Calculated properties

| formula | space group | system | theory | calculated band gap [eV] |
|---|---|---|---|---|
| Zr4Ta2SiC4 | C2/m | at a pressure of 4 GPa | hybrid DFT (HSE06) | 0.00 |